DFT results

Q: What does LAK on r²SCAN geometries give for a Ga atom (bonded to 4 O; 3.72 Å from the defect) at an O vacancy holding two H (charge 0; as two H on metals; the missing O was bonded to 2 In, 1 Ga and 1 Zn; nearest metals Ga at 1.8 Å, In at 2.2 Å, In at 2.3 Å, Zn at 2.3 Å and In at 3.6 Å) in a-InGaZnO4 (cooling rate 270 K/ps) (remark: such values missed their lab check; a learned potential made the glass)?
A: The C_Q(⁷¹Ga) is 11.8 MHz.